{"formula": "PdTeSe", "sg": "P3m1", "case": "neutral Pd-on-Se antisite defect (Pd_Se), 27-atom cell, from the pure elements", "xc": "PET-MAD-S 1.6 (machine-learned potential)", "defect formation energy [eV]": -0.06}
{"formula": "wurtzite MgO", "case": "neutral Cu at an interstitial site (Cuᵢ), 36-atom cell, O-rich", "xc": "PBE+D3(BJ)", "remark": "doubtful: it includes the strain energy of another functional's geometry", "defect formation energy [eV]": 5.55}
{"formula": "alpha-cristobalite SiO₂", "sg": "P4₁2₁2", "case": "neutral vacancy on the O sublattice (V_O), 24-atom cell, O-rich", "xc": "DFT-LDA", "remark": "doubtful: it includes the strain energy of another functional's geometry", "defect formation energy [eV]": 5.53}
{"formula": "NaSb", "sg": "P2₁/c", "case": "neutral Na-on-Sb antisite defect (Na_Sb) (site 2 of 2), 32-atom cell, Sb-rich", "xc": "SevenNet-0 (machine-learned potential)", "defect formation energy [eV]": 0.81}
{"formula": "W₃NbS₂Se₆", "sg": "P3m1", "case": "neutral vacancy on the W sublattice (V_W) (site 1 of 3), 36-atom cell, from the pure elements", "xc": "PET-MAD-S 1.6 (machine-learned potential)", "remark": "doubtful: it includes the strain energy of another functional's geometry", "defect formation energy [eV]": 4.11}
{"formula": "PbBi4Te7", "sg": "P-3m1", "case": "neutral Te-on-Bi antisite (site 2 of 2), 36-atom cell, from the pure elements", "xc": "MACE-MPA-0 (machine-learned potential)", "remark": "doubtful: it includes the strain energy of another functional's geometry", "defect formation energy [eV]": 1.04}
{"formula": "fluorite-type Sn₂Pt", "case": "neutral vacancy on the Sn sublattice (V_Sn), 24-atom cell, Sn-rich", "xc": "DFT (PBE)", "remark": "doubtful", "defect formation energy [eV]": 0.78}
{"formula": "vacancy-ordered double perovskite Cs2SnCl6", "sg": "Fm-3m", "case": "neutral Cs vacancy, 36-atom cell, from the pure elements", "xc": "DFT (PBE)", "defect formation energy [eV]": 5.57}